Computed values

We ran r2SCAN+rVV10 on a surface O atom (bonded to Ti, and to Si of the adsorbate; accepting an H bond from O; 0.1 Å above the adsorbate-free surface's top heavy atom) beside the adsorbed product of the step O-H* + SiH2(NEt2)2 → O-SiH2(NEt2)* + HNEt2 on hydroxylated anatase TiO2(001) slab with 4.7 terminally bound OH per nm² of surface (coverage 0.78 per nm²) (remark: the real surface's full reconstruction is left out; the product may have lower forms) and found that its O–Ti bond length is 1.83 Å, its substrate–adsorbate bond distance d(O–Si) is 1.68 Å and its d(H···A) of the H-bond accepted from O is 1.64 Å.